DFT results

[HISS + one-dimensional multiphonon theory with HSE06 coupling] monoclinic HfO2 (space group P2_1/c), point defect Cu_i, total magnetic moment 0 μB for q = +3 and 1 μB for q = +2 (remark: the host also self-traps holes; the repulsion is overstated; such values missed their lab check badly, and real capture can be far faster): direct multiphonon hole capture cross-section at 300 K, charge state +2 = 6.2e-20 cm²
[r²SCAN+rVV10] isolated slab with 4 metal-atom layers built from bulk ferroelectric Pca21 ZrO2 in the (111) orientation, polar axis [001], no adsorbates (remark: not checked against measurements; includes the effect of the field from its faces' net charge): slab energy in excess of the bulk crystal divided by the total area of both surfaces = 1.556 J/m^2, total energy relative to the bulk m-phase (P21/c) = 590.4 meV per cation
[r2SCAN] Al3Sc (space group Pm-3m), point defect Ti_Al (remark: not checked against measurements; it's magnetic in only some functionals): ΔEf relative to the most stable Ti site (Al-rich limit set by E_f = 0 for a native defect) = 2.81 eV, ΔEf relative to the most stable Ti site (Sc-rich limit set by E_f = 0 for a native defect) = 0.00 eV, defect formation energy relative to the lowest-energy Ti site, with chemical potentials halfway between their extremes = 1.08 eV
[LAK on r²SCAN geometries] a-InGaZnO4 at a low density of 5.24 g/cm³, O atom (neighbours Zn at 1.97 Å (which has 4 O), Zn at 1.98 Å (4 O), In at 2.16 Å (6 O), In at 2.18 Å (5 O); 3.59 Å from the defect) at an O vacancy (charge +1; the missing O was bonded to 2 In and 1 Zn; nearest metals In at 2.0 Å, In at 2.0 Å, Zn at 2.2 Å, Zn at 3.1 Å and Ga at 3.1 Å) (remark: a learned potential made the glass; this form is never the stable one in HSE06): s-orbital spin population in the atom's PAW sphere = 0.006 electrons, np↑ − np↓ within the atomic PAW sphere = 0.041 electrons